Ag2S (P212121), (001) surface, 7.1 Å film | PBEsol+D3 | electron affinity: 4.53 eV; vs measured: Ag2S (P21/c): electron affinity = 3.66 eV
tin tantalum niobium oxide SnTaNbO$_{6}$ (Cm), (0 1 0)-oriented surface, 7.7 Å slab | DFT (LDA) | electron affinity: 4.00 eV
YHBrI (P63mc), sheet, 4 layers | HSE06+D3 (remark: doubtful) | electron affinity: 2.33 eV
Sr2FeNbO6 (P21/c), (010) surface, 8.3 Å film | DFT-r2SCAN (remark: not the ground state) | electron affinity: 4.44 eV